| Formula | Symmetry | System | Theory | Remark | Lowest optical phonon at the zone centre (negative if imaginary) [cm⁻¹] |
|---|---|---|---|---|---|
| ordered In0.2Ga0.2Al0.6P | R3m | - | GGA-PBEsol | - | 50.25 |
| Mg4SSe3 | Pm-3m | - | GGA-PBEsol | - | 80.30 |
| Ir1 La1 Pt1 | P-6m2 | - | GAM | - | 78.48 |
| Cd3 Mn1 Se4 | R3m | - | GGA-PBEsol | not the ground state | 26.88 |
| B1 SrO | - | [001]–[110] shear strain: +3.6% | sX-LDA | - | 237.8 |
| Co2 Rh1 Sn1 | P4/mmm | - | GGA-PBEsol | - | 99.41 |
| Zr2NbNi2 | Immm | - | PET-OMat-S (machine-learned potential) | - | 89.22 |
| Au1 Ta1 | P21/m | at the lattice parameters of VAu | GGA-PBEsol | - | 75.19 |
| O1 Sc2 Ti6 | P-3m1 | - | r2SCAN meta-GGA | - | 130.8 |
| YAu4CuGa2 | P4/mmm | - | GGA-PBEsol | - | -35.23 |
| Al3 Ni1 | C2/m | uniaxial strain ε = -1% along [100] | HSE06 hybrid DFT | doubtful: it relaxed to a cell whose proportions differ from the given one's by over 8% | 124.7 |
| Zn2SeTe | Pmmn | - | GGA-PBEsol | - | -61.54 |
| Cr6O | P-31m | - | DFT-LDA | - | 113.0 |
| S1 Ti1 | I41md | - | DFT-LDA | - | 220.9 |
| VRhZn | P4/nmm | - | HSE06 hybrid DFT | - | 88.06 |
| Ag1 In1 Se2 | R-3m | uniaxial strain ε = +0.75% along [1-100] | GGA-PBEsol | - | 46.93 |